orthorhombic BaScS₂Cl (#62) / r2SCAN+rVV10 / magnetic moment: 0.0 μB/atom
rhombohedral KYS₂ (#166) / HSEsol / magnetic moment: 0.0 μB/atom
tetragonal Ca₂LaP₂ (#107) / DFT (r2SCAN) / magnetic moment: 0.2 μB/atom
CsIO2 (Amm2) / r2SCAN+rVV10 / magnetic moment: 0.0 μB/atom
gamma-cesium lead tribromide / DFT (r2SCAN) / magnetic moment: 0.0 μB/atom
triclinic AgTiF₆ (#2) / r2SCAN+U / magnetic moment: 0.0 μB/atom
Hf3O2Se2S2 (P-3m1) / r2SCAN+rVV10 / magnetic moment: 0.0 μB/atom
monoclinic Tb₂PtGe₂ (#12) / DFT-PBE (remark: 4f moments left out) / magnetic moment: 0.0 μB/atom
Cs9Cr7O24 (R3) / r2SCAN+U (remark: the magnetic order is undecided) / magnetic moment: 0.1 μB/atom
RbBeP (Pnma) / r2SCAN+rVV10 / magnetic moment: 0.0 μB/atom
hexagonal TlFe₃Te₃ (#176) / DFT (r2SCAN) / magnetic moment: 0.9 μB/atom
monoclinic Ca₄FeO₅ (#12) / PBE+U / magnetic moment: 0.0 μB/atom